When the (001) beta-SnLi surface (I4₁/amd) (17.1 Å thick film) is calculated with optPBE-vdW, the computed electronic band gap is 0.00 eV. Experiment gives bulk SnLi (P2/m) a band gap of 0 eV (metallic, no gap).